Formula, System, Functional, Remark, "Ta 4f7/2 binding energy (referenced to the vacuum level of the adsorbate-free surface, calibrated to one measured line) [eV]"
amorphous Ta2O5 with 4.7 OH per nm², "surface Ta atom (bonded to 5 O, and to Cl of the adsorbate; 1.9 Å below the adsorbate-free surface's top heavy atom) beside intact adsorbed HfCl4, coverage 0.79 per nm²", HSE06 ΔSCF on r²SCAN+rVV10 geometries, "its lab check passed, but had no case like this; one small patch, and a learned potential made the glass; the surface is metastable, as it has a lower form; its calibration, in a metal, may not carry over; less sure for a transition metal in a compound", 31.13
hydroxylated m-ZrO2(001) at a bridging OH coverage of 7.5 nm⁻², "Ta atom (in C8H24N4Ta; bonded to 4 N, and to 2 O of the surface) of the adsorbed product of the step O-H* + Ta(NMe2)5 → O-Ta(NMe2)4* + HNMe2, 0.93 nm⁻² coverage", HSE06 ΔSCF on r²SCAN+rVV10 geometries, "its lab check passed, but had no case like this; its calibration, in a metal, may not carry over; the product may have lower forms; less sure for a transition metal in a compound", 30.13